Computed values

the gas-phase H-loss channel [PH<sub>3</sub>]⁺ → [PH<sub>2</sub>]⁺ + H was studied in ωB97M-V//ωB97X-D3(BJ) (remark: not checked against measurements), where its dissociation energy D_0 equals 3.34 eV.
A Ga atom (bonded to 4 O; 3.79 Å from the defect) at interstitial H (charge -1; as a hydroxyl; nearest metals Ga at 2.0 Å, Ga at 2.5 Å, Ga at 2.5 Å, Ga at 3.1 Å and Ga at 3.7 Å) in non-crystalline Ga<sub>2</sub>O<sub>3</sub> was studied in LAK on r2SCAN geometries (remark: such values missed their lab check; a learned potential made the glass; metals trap two of the electrons, and in HSE06 such forms are almost never as stable as charge +1), where its ⁷¹Ga NMR quadrupolar coupling parameter C_Q equals -17.0 MHz.
a short-circuited capacitor of tetragonal P4mm KNbO<sub>3</sub>(001) with Ni-terminated NiAl(001) electrodes (abrupt interfaces, CsCl-type NiAl strained to match a single-domain, KO-terminated film of 17 cation planes, numbered from the film face carrying negative bound charge) was studied in r2SCAN+rVV10 (remark: not checked against measurements), where its mean cation Bader charge q<sub>Bader</sub> in cation plane 7 equals 0.83 e, its mean cation Bader charge q<sub>Bader</sub> in cation plane 8 equals 2.86 e, its mean cation Bader charge q<sub>Bader</sub> in cation plane 9 equals 0.83 e, its mean cation Bader charge q<sub>Bader</sub> in cation plane 10 equals 2.87 e, its mean cation Bader charge q<sub>Bader</sub> in cation plane 11 equals 0.83 e and its mean cation Bader charge q<sub>Bader</sub> in cation plane 12 equals 2.86 e.
Within CCSD(T)//ωB97X-D3(BJ), the gas-phase ion-pair dissociation e⁻ + WF<sub>2</sub>Cl → WFCl⁺ + F⁻ + e⁻ (remark: not checked against measurements) is found to have a thermochemical threshold E<sub>th</sub>(0 K) of 10.39 eV.